Computed values

1. TaNb₄N₅ (space group #187), neutral missing N atom (site 3 of 3), 40-atom simulation cell, with respect to the elemental phases: GGA-PBE formation energy 4.41 eV
2. Ga₅P₂As₃(100) surface (space group #44), 7.9 Å thick film: GGA-PBEsol ionization potential 5.10 eV
3. MgPb₃(112̄0) surface (space group #187), 5.3 Å thick film: GGA-PBE surface energy 0.35 J/m2
4. CaAl2Si2-type BaCd2As2 (space group P-3m1), (10-11) surface, 10.6 Å film: GGA-PBE surface energy 0.31 J/m2
5. Ga₅As₂Sb₃ (space group #8), Sn-on-Sb substitution (site 2 of 3), 1-in-9 replacement: PBE+rVV10L calculated gap between filled and empty levels 0.000 eV
6. HfSnO₄(010) surface (space group #11), 5.2 Å thick film: GGA-PBEsol ionization potential 6.02 eV
7. Fe8Co4NiPd3 (space group Pmm2): optB88-vdW (remark: doubtful: it includes the strain energy of another functional's geometry) energy of mixing from Fe2CoNi and Fe2CoPd in the Pmma structure 49.42 meV/atom
8. Ga₃AlP₂As₂(010) surface (space group #8), 7.9 Å thick film: HSE06@PBE electron affinity 3.87 eV
9. HfGeO₄(100) surface (space group #65), 6.5 Å thick film: GGA-PBEsol ionization potential 8.05 eV
10. TiW(100) surface (space group #65), 6.3 Å thick film: GGA-PBE (remark: doubtful: it includes the strain energy of another functional's geometry) surface energy 2.73 J/m2
11. LiAlS₂ (space group #156): HSE03 calculated band gap 2.36 eV
12. anti-NiAs-type RhB(101̄0) surface, 11.6 Å thick film: GGA-PBEsol work function 4.51 eV
13. AlAs, C-on-As substitution, 1-in-16 replacement: PBE+D3(BJ) (remark: doubtful: it includes the strain energy of another functional's geometry) substitution energy 1.83 eV
14. SnPtS2Se2 (space group P2/m), sheet, 3 layers: r²SCAN+D3(BJ) electron effective mass 0.57 m_e
15. InSb(110) surface, 6.9 Å thick film: LDA electron affinity 4.74 eV [lab value: electron affinity 4.59 eV (single crystal, (110) face, photoelectric threshold minus gap)]
16. Cd₃HgSTe₂Se (space group #8): GGA-PBE calculated band gap 0.22 eV
17. ZrPtSi₂(100) surface (space group #31), 8.1 Å thick film: GGA-PBEsol surface energy 1.39 J/m2
18. rutile TiO₂, Ta-on-Ti substitution, -1% equibiaxial strain parallel to (001), Ta doping level 12.5%: GGA-PBEsol (remark: doubtful) net spin moment of the cell 0.338 μB, largest spin moment on one atom 0.042 μB
19. InScO₃(112̄0) surface (space group #161), 10.9 Å thick film: LDA ionization potential 6.82 eV
20. Ag(110) surface, 7.1 Å thick film: revPBE work function 3.96 eV [lab value: work function 4.5 eV (single crystal, (110) face)]
21. zinc-blende AlP(110) surface (space group #216), 5.8 Å thick film: GGA-PBE ionization potential 5.58 eV
22. WMoN₂ (space group #156), neutral missing Mo atom (site 1 of 2), 32-atom simulation cell, with respect to the elemental phases: GGA-PBE formation energy 0.42 eV
23. SiGe₃N₄O₂ (space group #1): GGA-PBEsol volume 13.3 Å³/atom
24. Ge₃Si₃N₈ (space group #6), neutral missing N atom (site 4 of 8), 28-atom simulation cell, with respect to the elemental phases: PET-OMat-S+D3(BJ) (machine-learned potential) formation energy 4.20 eV
25. RuRhCoAl₃(010) surface (space group #38), 4.1 Å thick film: LDA (remark: doubtful: it includes the strain energy of another functional's geometry) surface energy 2.66 J/m2
26. V₃BiSb (space group #166): GGA-PBEsol volume 17.7 Å³/atom
27. β-Ge₃N₄(0001) surface, 4.7 Å thick film: GGA-PBE ionization potential 6.11 eV
28. MgZnCdO₃ (space group #8): r²SCAN highest zone-centre vibration of the computed cell 584.6 cm⁻¹, energy of mixing from MgZn2O3 and MgCd2O3 in the P3m1 structure 0.832 meV/atom
29. In₃Se₂S (space group #8), atomically thin sheet, 2-layer slab: PBE+D3(BJ) electron affinity 4.58 eV
30. Ga₄SbAs₃ (space group #215): GGA-PBE volume 25.3 Å³/atom
31. In₂GaAl₂P₅(010) surface (space group #8), 7.9 Å thick film: PET-OMat-S (machine-learned potential) surface energy 0.70 J/m2
32. wurtzite CuCl(112̄0) surface (space group #186), 9.3 Å thick film: GGA-PBEsol surface energy 0.04 J/m2